First-principles data

| Crystal | Symmetry | Case | Method | Density of states N(E) averaged over approximately EF ± 0.2 eV [states/eV per atom] |
|---|---|---|---|---|
| GeN2Zn | Ima2 | at 15 GPa | vdW-DF-cx | 0.074 |